crystal & symmetry & system & method & remark & result \\
\hline
V_O in a-In-Ga-Zn-O (In:Ga:Zn = 3:1:2) & - & - & HSE06 (relaxed in HSE06) & a learned potential made the glass; not checked against measurements & standard deviation over samples of the long-range migration barrier from the deepest site (charge +2) 0.19 eV \\
the reaction Nb(cyclo[CCHCHCHCH])(Cp)* → Nb(Cp)* + cyclo[CCHCHCHCH]* on Si-terminated NbSi2(10-12) & - & - & harmonic transition-state theory on rev-vdW-DF2 & this method missed its lab check on barriers; the surface itself rearranges; the barrier may be far too high, as the path may not begin at the reactant's lowest pose & log10 of the backward rate constant in s⁻¹ (300 °C, per site at unit coverages) 0.6 \\
aqueous cleavage of the Si-C bond of Si(OH)3-CH2Cl (a cluster model of a low-k film, as made or after a plasma) by water & - & pure water, 3 explicit water molecules added, associative alternative to the lowest pathway identified & ωB97M-V/C-PCM//B3LYP-D4 & this method missed its lab check & Gibbs energy barrier at 25 °C (largest rise from the reactants or any minimum reached first) 176.2 kJ/mol \\
isolated system of one neutral sodium atom and one neutral iron atom & - & lowest electronic state found, relative to the separated-atom limit & scalar-relativistic Hartree-Fock & not checked against measurements & interaction energy (1 Å apart) 57.69 eV; interaction energy (1.1 Å apart) 37.74 eV; interaction energy (1.2 Å apart) 25.13 eV; interaction energy (1.3 Å apart) 17.24 eV; interaction energy (1.4 Å apart) 12.24 eV; interaction energy (1.5 Å apart) 9.046 eV \\
acetic acid adsorbed on Si0.5Ge0.5(100), with OH on each dimer's Si and H on its Ge, on alternate sides of the row & - & coverage 0.82 per nm², intact & r²SCAN+rVV10 & one random arrangement of the alloy; at best metastable, as a reacted form is lower in r2SCAN+rVV10 & net Bader charge on the adsorbate 0.01 e; vacuum level shift on adsorption -0.15 eV \\
amorphous indium gallium zinc oxide with an atomic ratio of In:Ga:Zn = 4:2:3 & - & Ga atom (bonded to 4 O at 1.81 to 1.92 Å), quenched sample no. 5, free of defects & LAK on r²SCAN geometries & such values missed their lab check; a learned potential made the glass & quadrupole coupling C_Q of ⁷¹Ga -19.6 MHz \\
amorphous TiO$_{2}$ with 4.1 OH/nm² & - & reaction O-[C4H12NSi]* + MoO2Cl2 → O-MoOCl2(O[C4H12NSi])* at a full inhibitor layer of bis(dimethylamino)dimethylsilane (bound by SiMe2(NMe2)2 + H* → SiC4H12N* + C2H7N; 2.0 per nm²), cell footprint 1.46 nm² & r²SCAN+rVV10 & not checked against measurements; one patch of a glass that a learned potential made & transition-state energy (relative to the separated reactants) -0.18 eV; activation barrier (from the adsorbed state) 1.01 eV; reaction energy (from the separated reactants to the adsorbed products) -1.08 eV \\
wurtzite gallium nitride & - & vacancy on the gallium sublattice paired with substitutional boron on the gallium site, spin-polarized, total moment 3 μB at charge state 0 and 2 μB at charge state -1, not the lowest-energy structure but a metastable one at charge state -1 & r²SCAN & the spin is unsure & mass-weighted displacement ΔQ between the charge states (0/-1) 1.37 amu^½ Å; largest displacement of an atom between the charge states (0/-1) 0.07 Å \\
initially bare Mo(110), after adsorbing 10.7 N per nm² & - & 0.84 nm² cell & r²SCAN+rVV10 & a rebuilt layer, which a real surface needn't reach & mean Bader charge (added N bonded to 3 Mo) -1.26 e; mean N-Mo bond length (added N bonded to 3 Mo) 1.964 Å \\
an isolated pair of neutral Br and Sb atoms & - & lowest electronic state found, classical scattering by the repulsive part of the potential, by centre-of-mass energy & scalar-relativistic r²SCAN & not checked against measurements & momentum-transfer cross section (at 100 eV) 5.11 Å²; momentum-transfer cross section (at 300 eV) 3.18 Å²; momentum-transfer cross section (at 1000 eV) 1.77 Å²; momentum-transfer cross section (at 3000 eV) 0.923 Å² \\
HNMe2 adsorbed on bare monoclinic ZrO2(-111) & - & coverage 0.75 per nm², intact & RPA@PBEsol//r²SCAN+rVV10 & not checked against measurements & adsorption energy (negative if bound) -1.46 eV \\
reaction SiC* → C* + Si* on Si-terminated TaSi2(10-12) & - & - & r²SCAN+rVV10//rev-vdW-DF2 & the same calculation in rev-vdW-DF2 missed its lab check; the saddle has no imaginary mode on a rigid slab; the surface itself rearranges & activation barrier from the adsorbed reactant 1.39 eV \\
Ir on Nb's site in amorphous NbN & - & mean over sites & RPBE on r²SCAN geometries & not checked against measurements; a learned potential made the glass; some hops differ from the host atom's; some hops end in hardly any well; some hops don't start from their lowest state; sites were chosen for an easy hop of the host's atom & activation energy of the vacancy hop relative to Nb's own (barrier difference less binding) -0.08 eV \\
amorphous HfO2 with 6.7 OH per nm² & - & surface Hf atom (bonded to 6 O, and to F of the adsorbate; 3.2 Å below the adsorbate-free surface's top heavy atom; one of 2 alike) beside intact adsorbed HfF4, coverage 0.84 per nm² & PBEsol ΔSCF on r²SCAN+rVV10 geometries & its lab check passed, but had no case like this; one small patch, and a learned potential made the glass; less sure for a transition metal in a compound & core-level Hf 4f7/2 binding-energy shift (relative to the substrate's own line) 0.43 eV \\
Si(111) covered with adsorbed hydrogen & - & reaction SnCl4(g) + H* → SnCl3* + HCl(g) (exchange with a surface group; the two bonds swap partners) at a surface Si atom, calculated in a cell of 1.15 square nanometers & transition-state theory on HSE06-D3(BJ)//r²SCAN+rVV10 & not checked against measurements; other bonds change too & log10 of the rate constant of crossing the barrier in s⁻¹ (from the adsorbed state, 800 °C) 4.9; log10 of the rate constant of crossing the barrier in s⁻¹ (from the adsorbed state, 1000 °C) 6.1 \\
the reaction CH2CCHC(CH2)OH* → CH2CCHC(CH2)O* + H* on Sc/Si-terminated ScSi(010) (axes c < a < b) & - & - & harmonic transition-state theory on optB88-vdW//rev-vdW-DF2 & the same calculation in rev-vdW-DF2 missed its lab check on barriers & log10 of the forward rate constant in s⁻¹ (200 °C) 9.6; log10 of the forward rate constant in s⁻¹ (300 °C) 10.2; log10 of the forward rate constant in s⁻¹ (400 °C) 10.6; log10 of the backward rate constant in s⁻¹ (300 °C, per site at unit coverages) -1.6; log10 of the reaction probability per collision from the gas (300 °C) 0.0 \\
amorphous SiO$_{2}$ with 4.1 OH/nm² & - & reaction [C4H9O3P]H* + HfCp(NMe2)3 → [C4H9O3P]Hf(C5H5)(NMe2)2* + HNMe2 (HfCp(NMe2)3 = (cyclopentadienyl)tris(dimethylamido)hafnium) at a full inhibitor layer of butylphosphonic acid (bound by BuPO3H2 + OH* → PC4H10O3* + H2O; 3.4 per nm²), less one molecule per cell,, 1.45 nm² surface unit cell, gas-phase pressure of 10 Pa & transition-state theory on HSE06-D3(BJ)//r²SCAN+rVV10 & not checked against measurements; an upper limit; one patch of a glass that a learned potential made; the slab has a lower form; with estimated vibrations & log10 of the net rate per site in s⁻¹, ignoring competing reactions (150 °C) 4.1; log10 of the net rate per site in s⁻¹, ignoring competing reactions (250 °C) 4.1; log10 of the net rate per site in s⁻¹, ignoring competing reactions (350 °C) 4.0 \\
Ti(N(CH3)2)2(NH3) adsorbed on N/Ti-terminated TiN(100) & - & - & rev-vdW-DF2 & this method missed its lab check & formation energy (against Ti(s), CH4(g), NH3(g) and H2(g)) 0.88 eV \\
unsupported 6-cation-layer Hf$_{0.5}$Zr$_{0.5}$O$_{2}$ (100) slab cleaved from the antipolar Pbca phase & - & indexed on a 10.0 × 5.2 × 5.1 Å cell, Hf and Zr in alternate planes, in-plane lattice relaxed, with areas as cut, bare & one-shot HSE06 on r²SCAN+rVV10 orbitals and geometries & not checked against measurements; the k-mesh can miss a band edge & ionisation energy (mean of both faces) 8.20 eV; electron affinity (mean of both faces) 2.88 eV; calculated band gap (counting any surface states) 5.31 eV \\
pristine CoSi$_{2}$(111) terminated by a complete Si–Co–Si triple layer & - & O atom (bonded to H and C; donating an H bond to O) of intact adsorbed acetylacetone (enol), coverage 0.91 × 10¹⁴ cm⁻² & PBEsol ΔSCF on r²SCAN+rVV10 geometries & its lab check passed, but had no case like this & core-level O 1s binding energy (from the Fermi level, calibrated to one measured line) 532.91 eV \\
gaseous trimethylamine (NMe3) & - & N atom (bonded to 3 C), isolated-molecule calculation & PBEsol ΔSCF on r²SCAN+rVV10 geometries & - & core-level N 1s binding energy (from the vacuum level, calibrated to one measured line) 404.91 eV; core-level N 1s binding-energy shift (relative to N bonded to 3 H in gaseous NH3) -0.61 eV \\
ruthenium aluminide & Pm$\bar{3}$m, #221 & Ti occupying the Al site at the (110) glide plane, sheared to the top of the [001] slip barrier, & r²SCAN & not checked against measurements; the reference site may not be converged; this method probably overstates the magnetism; the straight path's top, though a path that relaxes sideways is lower & segregation energy (on the site nearest the fault plane, negative if bound) 0.567 eV; segregation energy (on the lowest site near the fault, negative if bound) -0.019 eV \\
clean Ru(0001) & - & surface Ru atom (bonded to 9 Ru, and to N of the adsorbate; 0.1 Å above the adsorbate-free surface's top heavy atom) beside intact adsorbed MeNH2, coverage 0.99 × 10¹⁴ cm⁻² & r²SCAN ΔSCF on r²SCAN+rVV10 geometries & its lab check passed, but had no case like this & core-level Ru 3d5/2 binding energy (from the Fermi level, calibrated to one measured line) 279.85 eV; core-level Ru 3d5/2 binding-energy shift (relative to the substrate's own line) -0.15 eV; initial-state part of the Ru 3d5/2 shift (relative to the substrate's own line) -0.13 eV; final-state (screening) part of the Ru 3d5/2 shift (relative to the substrate's own line) -0.02 eV \\
dissociative electron attachment to gas-phase Ir(SiH$_{3}$)(CO)$_{4}$ producing Ir(SiH$_{3}$)(CO)$_{3}$⁻ and CO & - & - & r²SCAN-D4//ωB97X-D3(BJ) & not checked against measurements & thermochemical threshold energy at 0 K -0.84 eV \\
rock salt AlN with B on 20.8% of the cation sites & - & stress-free, one quasi-random Al38B10N48 cell & HSE06 on r²SCAN+rVV10 geometries & this method missed its lab check & calculated band gap (counting any defect levels) 4.28 eV \\
the reaction Ni(acac)2* → Ni(CH3C(O)CC(CH3)O)(acac)* + H* on Al/Ni-terminated NiAl(110) precovered with 2.4 CH3 per nm² & - & 1.64 nm² cell, acac: acetylacetonate & RPBE//rev-vdW-DF2 & the reactant is unbound in this method, so this means little & activation barrier from the adsorbed reactant 2.33 eV \\
isolated system of one neutral rubidium atom and one neutral platinum atom & - & lowest electronic state found, relative to the separated-atom limit & scalar-relativistic Hartree-Fock & not checked against measurements; lacks spin-orbit coupling, which matters here & interaction energy (1.8 Å apart) 6.633 eV; interaction energy (2 Å apart) 2.780 eV; interaction energy (2.2 Å apart) 1.274 eV \\
tantalum nitride & P$\bar{6}$m2, #187 & molybdenum at an interstitial site & RPBE on r²SCAN geometries & not checked against measurements; a lower, disordered structure isn't counted & solution energy (against bulk Mo) 12.63 eV \\
amorphous indium gallium zinc oxide with an atomic ratio of In:Ga:Zn = 1:3:2 & - & O atom (bonded to 1 In, 2 Ga and 1 Zn at 1.86 to 2.26 Å), quenched sample no. 3, free of defects & HSE06 on r²SCAN geometries & such values missed their lab check; a learned potential made the glass & quadrupole coupling C_Q of ¹⁷O -2.77 MHz \\
clean Si(001)-2×1 at an in-plane strain of −1.5% & - & reaction In (adatom) + Si (top layer) → In (top layer) + Si (adatom) (incorporation of an adatom), cell cross-section 2.29 nm² parallel to the surface & HSE06-D3(BJ)//r²SCAN+rVV10 & not checked against measurements & incorporation energy (negative if favourable) 0.74 eV \\
CH$_{2}$CHC(a) → CHCHC(a) + H(a) on the Si-terminated (112) face of the tetragonal polymorph of MoSi$_{2}$ & - & - & harmonic transition-state theory on rev-vdW-DF2 & this method missed its lab check on barriers & log10 of the forward rate constant in s⁻¹ (200 °C) -1.1; log10 of the forward rate constant in s⁻¹ (300 °C) 1.4; log10 of the forward rate constant in s⁻¹ (400 °C) 3.2; log10 of the backward rate constant in s⁻¹ (300 °C, per site at unit coverages) 1.4 \\
IrTiGe & Pnma, #62 & DFT-r2SCAN optimised structure, b$_{0}$ < a$_{0}$ < c$_{0}$ & r²SCAN+SOC + Boltzmann transport with a constant mean free path & not checked against measurements & transverse orbital magnetoresistance Δρ/ρ (averaged over three axes, with field times mean free path at 100 T nm) 1.4 %; transverse orbital magnetoresistance Δρ/ρ (averaged over three axes, with field times mean free path at 1000 T nm) 45 %; longitudinal orbital magnetoresistance Δρ/ρ (averaged over three axes, with field times mean free path at 100 T nm) 0.51 %; longitudinal orbital magnetoresistance Δρ/ρ (averaged over three axes, with field times mean free path at 1000 T nm) 14 % \\